Simulation summary

Formula & Symmetry & Method & Result \\
\hline
Sr2Rh4BiAs3 & P-4m2 & DFT-r2SCAN & ΔE$_f$ -0.70 eV atom⁻¹ \\
ZnIn2Bi & R3m & r2SCAN+rVV10 & ε″ (interband, 0.5 eV) 55; ε″ (interband, 0.75 eV) 95; ε″ (interband, 1 eV) 105; ε″ (interband, 1.25 eV) 49; ε″ (interband, 1.5 eV) 32; ε″ (interband, 2 eV) 22 \\
ZnAuF$_6$ & No. 14 & DFT-r2SCAN & electron effective mass along b 3.7 m₀; electron effective mass at 9° from the normal to the bc plane 4.9 m₀; conduction-band effective mass at 9° from the c axis 5.4 m₀ \\
neptunium(IV) bromide (NpBr$_4$) & No. 12 & r2SCAN+rVV10 & E$_{VBM}$ − E$_{VBM}$(opposite spin) 0.31 eV; CBM offset between the two spin channels 1.04 eV \\